Calculated properties

Task: estimate the HSE06 hybrid DFT result for V_In near the Al2O3/In0.5Ga0.5As(110) interface (In0.5Ga0.5As side of interface 2, 7.0 Å in, lower In0.5Ga0.5As (110) face against Al2O3, 4 As first neighbours) (remark: one site in one model; one charge is only metastable; the defect moves or rebonds away from this site; this method missed its lab check; includes rebonding).
Answer: vertical level above valence band of In0.5Ga0.5As (charge +2 to +1) 0.67 eV, relaxation energy after the vertical transition (charge +2 to +1) 0.92 eV and mass-weighted displacement ΔQ between the charge states (+2/+1) 32.2 amu^½ Å